| Compound | Symmetry | Functional | Average volume per atom [Å^3/atom] |
|---|---|---|---|
| ordered FeSe$_{1.5}$S$_{0.5}$ | No. 6 | r2SCAN+rVV10 | 15.6 |